Calculated properties

Q: What does r2SCAN+rVV10 give for Ba8PtGa2 [No. 12]?
A: The N(EF) with SOC is 0.67 per eV per atom.

Task: estimate the r2SCAN meta-GGA result for Ir7Cu [No. 225].
Answer: N(EF) with SOC 1.14 per eV per atom and SOC-corrected cohesive energy 6.01 eV/atom

Task: estimate the r2SCAN meta-GGA result for ZrRhAu2 [No. 139].
Answer: N(EF) with SOC 0.29 per eV per atom

Task: estimate the r2SCAN meta-GGA result for Cu14AuAs [No. 38].
Answer: N(EF) with SOC 0.32 per eV per atom

Task: estimate the r2SCAN meta-GGA result for IrPtAl2 [No. 123].
Answer: N(EF) with SOC 0.31 per eV per atom and SOC-corrected cohesive energy 5.63 eV/atom

Q: What does r2SCAN meta-GGA give for Y4Pd15Sn [No. 123]?
A: The N(EF) with SOC is 0.27 per eV per atom.

Task: estimate the r2SCAN meta-GGA result for VW2Mo [No. 71].
Answer: N(EF) with SOC 0.42 per eV per atom

Q: What does r2SCAN meta-GGA give for AuIn3Sn [C2/m]?
A: The N(EF) with SOC is 0.41 per eV per atom.

Task: estimate the r2SCAN meta-GGA result for Y4Ir3Ga [No. 25].
Answer: N(EF) with SOC 0.59 per eV per atom

Task: estimate the r2SCAN meta-GGA result for V12GaSn3 [No. 47].
Answer: N(EF) with SOC 0.65 per eV per atom

Task: estimate the r2SCAN meta-GGA result for HfIr5Al4 [No. 123].
Answer: N(EF) with SOC 0.16 per eV per atom and SOC-corrected cohesive energy 6.27 eV/atom

Task: estimate the r2SCAN meta-GGA result for Mg2NiPt9 [P4/mmm].
Answer: N(EF) with SOC 0.92 per eV per atom and SOC-corrected cohesive energy 4.95 eV/atom

Q: What does r2SCAN+rVV10 give for Sr2Sc3Bi4 [No. 14]?
A: The N(EF) with SOC is 0.47 per eV per atom.

Q: What does r2SCAN meta-GGA give for Ir3Te2Se4 [C2/m]?
A: The N(EF) with SOC is 0.25 per eV per atom.

Q: What does r2SCAN meta-GGA give for Sr2MgCu3Sn4 [No. 115]?
A: The N(EF) with SOC is 0.37 per eV per atom.

Task: estimate the r2SCAN+rVV10 result for TlAgBiBr6 [No. 163].
Answer: N(EF) with SOC 0.60 per eV per atom